DFT results

ZrAg5 in P4/mmm | HSE06 (remark: doubtful: it includes the strain energy of another functional's geometry) | formation energy: 0.03 eV/atom
Ti2WS2Se4 in P3m1 | HSE06+D3(BJ) (remark: doubtful: it includes the strain energy of another functional's geometry) | formation energy: -1.01 eV/atom
intermetallic Pd2PtAl2 in C2 | HSE06 | formation energy: -0.88 eV/atom
intermetallic Cr5Sn in Cmmm | SevenNet-l3i5 (machine-learned potential) | formation energy: 0.12 eV/atom
Cs2K2Mg4Sb3As in I4mm | PET-OMAD-S (machine-learned potential) | formation energy: -0.61 eV/atom
CdHg7S6Se2 in P3m1 | MACE-MPA-0 (machine-learned potential) | formation energy: -0.22 eV/atom
Pd2AuCuSn4 in P-31m | LDA (remark: doubtful: it includes the strain energy of another functional's geometry) | formation energy: -0.28 eV/atom
vanadium tin platinum sulfide (V2SnPt2S10) in Cm | rVV10 | formation energy: -0.65 eV/atom